First-principles data

Sc<sub>4</sub>MgRu<sub>3</sub> (P4/mmm, No. 123)
functional: r²SCAN
G: 46.1 GPa
E-modulus: 119 GPa
negative ratio of transverse to axial strain: 0.29
density ρ: 5.78 g cm⁻³
bulk modulus of elasticity: 89.4 GPa
A^U: 0.54

Ca<sub>3</sub>NiCu<sub>8</sub> (R-3m, No. 166)
functional: r²SCAN
volume-normalized absorption cross section of a small nanosphere in water (400–700 nm): 26 μm²/μm³
volume-normalized absorption cross section of a small nanosphere in water (700–1350 nm): 4.2 μm²/μm³